At the r2SCAN+rVV10 level, monoclinic Mo5O14Cl2 (Pc, #7) shows a ΔH_f of -1.97 eV atom⁻¹. According to r²SCAN, orthorhombic CaY2S4 (Imma, #74) has a ΔH_f of -2.39 eV atom⁻¹. According to HSEsol, trigonal BaMg2Sb2 (P-3m1, #164) has a ΔH_f of -0.93 eV atom⁻¹. At the PBE level, orthorhombic Cs2MgSn2Sb4 (Ibam, #72) shows a ΔH_f of -0.29 eV atom⁻¹. At the r2SCAN+U level, tetragonal Li2GeVO5 (P4/nmm, #129) shows a ΔH_f of -2.31 eV atom⁻¹. At the r2SCAN+rVV10 level, FeGa2O4 (Imma) shows a ΔH_f of -1.90 eV atom⁻¹. At the r²SCAN level, VMoReB6 (P3m1) shows a ΔH_f of -0.52 eV atom⁻¹. According to r²SCAN, rhombohedral LiMo2O4 (R3m, #160) has a ΔH_f of -2.07 eV atom⁻¹.